Computed values

Compound & Space group & Case & Method & Remark & Result \\
\hline
AlAs & F-43m & recoiling Al atom, bonded to 4 As, 144-atom cell at 0 K, kicked along [0.27 -0.77 1], 48° from pointing at a bonded neighbour, on a line that passes 1.0 Å from the Al atom 3.9 Å ahead, one trajectory after a recoil of 10.9 eV & r2SCAN molecular dynamics & - & ΔE_pot at 35.69 fs (relative to the pristine crystal) 5.48 eV; ΔE_pot at 55.44 fs (relative to the pristine crystal) 7.36 eV; ΔE_pot at 83.64 fs (relative to the pristine crystal) 8.30 eV; ΔE_pot at 122.59 fs (relative to the pristine crystal) 8.86 eV; ΔE_pot at 181.03 fs (relative to the pristine crystal) 7.68 eV; ΔE_pot at 273.56 fs (relative to the pristine crystal) 7.72 eV \\
reaction Sc(N(CH3)2)3(g) + SiH4(g) → ScSi(s) + 3 CH3NCH2(g) + 7/2 H2(g) & - & - & RPBE//rev-vdW-DF2 & this method missed its lab check, putting depositions too far uphill & electronic energy change of the reaction, ΔE 2.42 eV; ΔG_rxn (200 °C, each gas at 1 bar) -0.88 eV; ΔG_rxn (300 °C, each gas at 1 bar) -1.46 eV; ΔG_rxn (400 °C, each gas at 1 bar) -2.05 eV \\
IrSi & Pnma & vacancy-mediated copper diffusion, Si sublattice, paired with V_Si, lattice parameters b < a < c & optB86b-vdW on r2SCAN geometries & not checked against measurements; activation energies built on it missed their lab check & E_m along [010] 0.69 eV; upper-bound activation energy for migration in three dimensions 1.55 eV; highest saddle-point energy for solute jumps, relative to the most stable solute–vacancy pair 0.38 eV \\
gaseous BMe2(acac) & - & name: (acetylacetonato)dimethylborane & ωB97X-D3(BJ) & - & charge on the B atom from Hirshfeld population analysis (HPA) 0.14 e; least positive partial charge on a single methyl ligand from Hirshfeld population analysis -0.14 e; maximum Hirshfeld charge on a single methyl ligand -0.13 e; acac ligand charge (Hirshfeld) 0.13 e \\
Bi-doped β-Ga₂O₃ (C2/m, 8.33% of Ga sites substituted, 3.2×10²¹ cm⁻³) & - & charge-neutral periodic doping, site bonded to 6 oxygen atoms, cell fixed to the undoped r2SCAN lattice, no spin-orbit interaction & HSE06 on r2SCAN geometries & not checked against measurements; the conduction band edge is ill-defined & ΔE_C on doping, lowest sublevel of the split edge -3.012 eV; spectral weight of the lowest level of the split conduction band edge 33 %; energy shift on doping of the second-lowest component of the split conduction band minimum 0.715 eV; spectral weight of the first excited sublevel of the split conduction band minimum (CBM) 62 % \\
bare (101̄0) surface of AlN & - & ordered monolayer of the carboxylic acid C7HF5O2 (R-COOH → RCOO* + H*, R = pentafluorophenyl, H* on a surface anion), 2.59 molecules/nm², 2 per cell & BEEF-vdW on rev-vdW-DF2 geometries & this kind of calculation missed its lab check; such changes were mostly too negative & work function shift ΔΦ on coating (vacuum-level step, excluding band bending) -0.65 eV \\
tetragonal (P42/nmc) Hf0.5Zr0.5O2 with Ti on 12.5% of the cation sites & - & clamped to the polar phase's (111) plane at +2% biaxial strain, in its own lowest orientation, one quasi-random Hf14Zr14Ti4O64 cell & r2SCAN+rVV10 & the tetragonal cell is distorted, and is tetragonal only on average & Ti effective coordination number 5.0; average bond distance of Ti to its bonded neighbors 1.927 Å; Hf effective coordination number 6.1; average bond distance of Hf to its bonded neighbors 2.108 Å; Zr effective coordination number 6.4; average bond distance of Zr to its bonded neighbors 2.138 Å \\
a 2-atom Nb cluster on Mo(110), with half a layer of O in threefold hollows (2×1) & - & lowest form found, including any reaction with the surface & r2SCAN+rVV10 & it reacts with the surface, and a lower structure may well be missing & closest Nb···Nb contact within the cluster 2.98 Å; d_min(O_surf) 1.90 Å; Bader net charge on the supported cluster (positive = electron-deficient) 2.99 e; net spin magnetization of the cluster by Hirshfeld partitioning 0.0 μ_B; cluster–support adhesion energy, E_adh (gas-phase cluster fixed in the adsorbed geometry as reference, positive for binding) 11.76 eV \\
bixbyite In₂O₃ & - & substitutional bismuth on the indium site, charge +1, spin 1/2, on the In site with 6 O at a mean 2.19 Å, about C2 symmetry, nucleus: In with 6 O at 2.12 to 2.26 Å, 3.42 Å from the atom with the most spin, mean of 2 alike & HSE06 & the isotropic part lacks core polarization & A_iso(¹¹⁵In) -13.6 MHz; ¹¹⁵In dipolar hyperfine coupling T (A∥ = A_iso + 2T) 0.18 MHz \\
β-Si₃N₄(0001) surface terminated with 6.0 NH₂ and 6.0 NH per nm² & - & band of the Si-N stretch of NH2 bonded to Hf and Si (mixed with the motion of the slab's own bonds; 5 modes per cell) at the reacting site before the step N-HfCl3* + N2H4 → N-HfCl2(NHNH2)* + HCl (earlier: HfCl4 binds at N-H and loses Cl as HCl), in-plane cell area of 1.5 nm² & PBEsol & such values missed their lab check in r2SCAN+rVV10 & intensity-weighted band centre (harmonic) 783 1/cm \\
Sc-doped tetragonal (P42/nmc) HfO₂ with Sc on 6.25% of cation sites and compensating vacancies on 1.56% of O sites & - & +1% biaxial strain relative to the polar phase's (111) plane, lowest-energy orientation for this phase, one Hf₃₀Sc₂O₆₃ SQS cell & r²SCAN & the same calculation in r2SCAN+rVV10 missed its lab check; the tetragonal cell is distorted, and is tetragonal only on average & ΔE vs. polar Pca21 film 42.2 meV per formula unit \\
Ta & Im-3m & B migration by the interstitial mechanism, at the highest saddle for diffusion in three dimensions, B next to 4 Ta & r²SCAN & - & energy ħω of the lower of the two B modes transverse to the diffusion path (frozen lattice) 86 meV; ħω of B (stiffer of two modes perpendicular to the path, fixed host) 86 meV \\
bare Cu(111) & - & O atom (bonded to P, and to Cu of the surface) of intact adsorbed PO(OMe)3, coverage 1.14 per nm² & r2SCAN+rVV10 & - & bonded O–P distance 1.48 Å; d(O–Cu_surf) 2.08 Å; height above the topmost non-hydrogen atom of the adsorbate-free surface 2.2 Å \\
amorphous Ga-Zn oxide (Ga:Zn = 1:1) & - & O atom (bonded to 1 Ga and 3 Zn; 3.66 Å from the defect) at interstitial H (charge +1; as a hydroxyl; nearest metals Ga at 2.4 Å, Zn at 2.4 Å, Ga at 2.7 Å, Ga at 2.7 Å and Zn at 2.9 Å) & HSE06 on r2SCAN geometries & such values missed their lab check; a learned potential made the glass; includes a lasting rearrangement of the glass & oxygen-17 quadrupolar coupling C_Q 2.65 MHz \\
HfSiO₄ & I4₁/amd & silicon-silicon pair (Si(Hf)–Si(Hf)), charge +2, spin 1, about C1 symmetry, nucleus: O with 1 Si at 1.63 Å and 2 Hf at 2.12 to 2.33 Å, 4.45 Å from the atom with the most spin & HSE06 & - & ¹⁷O A-tensor eigenvalue of smallest magnitude -0.42 MHz; principal component of A(¹⁷O) with the second-largest magnitude -0.56 MHz; largest-magnitude principal value of the ¹⁷O hyperfine tensor -16.0 MHz; core contribution to the ¹⁷O Fermi contact term 4.20 MHz \\
dimerized Si(100) (2×1) carrying 0.8 F atoms/nm² on former OH sites of an adlayer of one OH and one H per dimer, with all OH lined up on one side of the row & - & recoil ejection of SiF from the surface, SiF recoiling as a unit along the outward normal, bound to the surface by 3 Si–Si bonds, its Si initially 2.11 Å below the uppermost atom, 1.18 nm² supercell at 0 K & r2SCAN molecular dynamics & not checked against measurements & estimated outward kinetic energy E_k retained by SiF after ejection by a recoil of 8.701 eV 0.35 eV; estimated outward kinetic energy E_k retained by SiF after ejection by a recoil of 9.253 eV 1.05 eV \\
the gas-phase oxidative addition Cu(hfac) + CH3OH → CuH(CH3O)(hfac) & - & hfac: hexafluoroacetylacetonate & ωB97M-V//ωB97X-D3(BJ) & this method missed its lab check on activation energies; the saddle lies below the product & activation enthalpy at 298 K relative to the separated reactants on the singlet surface 124.3 kJ/mol \\
clean α-Al₂O₃(0001) & - & surface Al atom (bonded to 3 O, and to Cl of the adsorbate; 0.3 Å above the adsorbate-free surface's top heavy atom; one of 3 alike) beside intact adsorbed InCl3, θ = 0.73 nm⁻² & r2SCAN ΔSCF on r2SCAN+rVV10 geometries & its lab check passed, but had no case like this & Al 2p3/2 CLS relative to the substrate component 0.39 eV; initial-state contribution to the substrate-referenced aluminum 2p3/2 binding-energy shift 0.12 eV; final-state (screening) contribution to the Al 2p3/2 binding energy shift from the substrate line 0.27 eV \\
4H-SiC & - & interstitial molybdenum atom, 4H stacking, Q = +3 e, electron spin 3/2, defect symmetry ≈ C_3v & DD-PBE0 on HSE06 geometries & the ground state is unsure & N↑ − N↓ summed over all C atoms 1.14 electrons; N↑ − N↓ summed over all Mo atoms 1.47 electrons; N↑ − N↓ summed over all Si atoms 0.40 electrons \\
Os & P6₃/mmc & vacancy-mediated calcium diffusion, substitutional on the Os site, paired with V_Os & PBEsol on r2SCAN geometries & the same calculation in r2SCAN missed its lab check on differences between solutes & activation energy for diffusion including vacancy formation, thermal equilibrium vacancies 5.73 eV; E_a for diffusion at constant c_v 2.25 eV \\
zinc-blende GaAs & F-43m & Te on As's site next to a vacancy of Ga, charge -2, atom: Te with 3 Ga at 2.63 Å, part of the defect & HSE06 ΔSCF on r2SCAN geometries & such values missed their lab check, which had only other elements; one k-point can split like atoms by about 0.3 eV & Te 3d XPS chemical shift vs. Te on the As site (q = +1) -1.18 eV \\
Ni₂Si & Pnma & substitutional platinum on the silicon site, element-rich limits at μ_i = μ_i(pure element) or where a vacancy formation energy reaches zero, other compounds neglected & optB86b-vdW on r2SCAN geometries & not checked against measurements & solution energy of Pt under Ni-rich conditions, relative to bulk Pt 0.14 eV; solution energy of Pt under Si-rich conditions, relative to bulk Pt 1.75 eV \\
dissociation of adsorbed SiCl₄ into adsorbed SiCl₃ and Cl on O-covered, Si-terminated tetragonal WSi₂(112) (2.4 O nm⁻²) & - & in-plane cell area 1.24 nm² & harmonic transition-state theory on RPBE//rev-vdW-DF2 & the surface itself rearranges; the layer has a lower arrangement that the search missed; counts from the reactant's rearranged layer; the top may be too high, as its layer is in a higher form than the reactant's & common logarithm of the rate constant of the back reaction in s⁻¹ per site, at 300 °C and unit coverages -9.7 \\
TaSi₂ & P6₂22 & interstitial oxygen atom, O at its preferred site, with 2 Si in its coordination shell & r²SCAN & rough, from a coarse k-mesh & V_rel 7.9 Å^3 \\
gaseous AlBr3(PMe3) & - & name: tribromo(trimethylphosphine)aluminium & binary-encounter-Bethe (BEB) theory on Hartree-Fock orbitals with an ωB97M-V threshold & this method missed its lab check & total electron ionization (EI) cross-section maximum 26.2 Å² \\
reduced-density amorphous InGaZnO₄ (ρ = 4.75 g cm⁻³) & - & O atom (bonded to 1 Ga and 2 Zn; 2.50 Å from the defect) at an O vacancy (charge +2; the missing O was bonded to 1 In and 3 Zn; nearest metals Zn at 2.0 Å, Zn at 2.5 Å, In at 2.5 Å, Zn at 2.9 Å and Zn at 3.2 Å) & r²SCAN & such values missed their lab check; a learned potential made the glass & oxygen-17 quadrupolar coupling C_Q 4.50 MHz; EFG asymmetry parameter η 0.83 \\
adsorbed RuF₅ on Al-terminated RuAl(100) carrying 11.2 pre-adsorbed F per nm² & - & in-plane cell area 1.07 nm² & rev-vdW-DF2 & this method missed its lab check on clean surfaces; the surface itself rearranges; the layer rearranges into a higher form than its reference, and a lower one may exist; it may split as it lands & change in adsorbate binding energy from the clean surface (positive = weakened, negative = strengthened) 3.79 eV \\
Mo₃Si & Pm3̄n & Pd in solid solution, element-rich limits at μ_i = μ_i(pure element) or where a vacancy formation energy reaches zero, other compounds neglected & r²SCAN & not checked against measurements & equilibrium interstitial diffusion activation energy Q in the Mo-rich limit, measured from its lowest-energy site 7.21 eV; equilibrium interstitial diffusion activation energy Q in the Si-rich limit, measured from its lowest-energy site 6.37 eV \\
amorphous GaZnO_x (Ga/Zn = 2/1) & - & Ga atom (bonded to 5 O; 3.90 Å from the defect) at interstitial H (charge -1; as H on metal; nearest metals Ga at 1.6 Å, Zn at 1.8 Å, Zn at 3.0 Å, Ga at 3.4 Å and Ga at 3.4 Å) & LAK on r2SCAN geometries & such values missed their lab check; a learned potential made the glass; usually not the lowest form at this charge & nuclear quadrupole coupling constant C_Q of ⁷¹Ga 23.8 MHz \\
atomic fluorine incorporated interstitially just below the (111)-oriented Rh surface & - & adsorbate density 5.3 F nm⁻² (3/cell), lowest-energy position of the weakest-bound atom for depths from 2.15 to 4.3 Å, remaining adsorbates on the surface & rev-vdW-DF2 & a host atom moved far off its site; metastable, as a structure with a displaced host atom lies lower & frozen-host frequency of the lowest-lying of the three vibrational modes of the fluorine atom 122 1/cm; ν_mid(F) (middle of 3 modes, fixed host) 164 1/cm; largest of the three fluorine vibration frequencies in the rigid-lattice approximation 399 1/cm \\
bare Ge(111), with adatoms and rest atoms (2×2) & - & etch step CH2F2(g) → CH2F (on 1 Ge) + F (on 1 Ge) (CH2F2 breaking its C-F bond), simulation cell of 1.66 nm² & r2SCAN+rVV10 & its k-points omit Γ, so the gap may be too wide & highest occupied level of the slab relative to the vacuum level before reaction -4.79 eV; energy of the lowest unoccupied state of the initial slab, referenced to vacuum -4.20 eV \\
GaN & - & calcium-calcium pair (Ca(Ga)–Ca(Ga)), charge -1, spin 1/2, about Cs symmetry, nucleus: N with 2 Ga at 1.91 Å and 2 Ca at 2.24 to 2.29 Å, with the most spin & HSE06 & - & integrated p spin density inside the atomic PAW sphere 0.525 electrons \\